Simulation summary

At the DFT-LDA level, rhombohedral Ag3CuSe2 [R-3m] (remark: doubtful: it includes the strain energy of another functional's geometry) shows a total energy with respect to the R32 structure of 251.4 meV/atom.